First-principles data

Hf2NiCu3AlGa (P3m1, trigonal), superlattice, 2/2 stacking by PET-OMat-S (machine-learned potential) -> volume 15 Å³/atom
AuAlZn (P4/mmm), 4 + 4 superlattice by PBEsol -> volume 18 Å³/atom